Compound; Space group; Method; Volume in a learned potential, at its own relaxed structure [Å³ per atom]; Formation energy in a learned potential, at its own relaxed structures [eV per atom]; Energy above rivals in a learned potential, at its own relaxed structures [meV per atom]
Cu2SrBaS3; C2/m; the learned potential PET-MAD, at its own relaxed structure and not DFT's; 23.40; -1.434; 89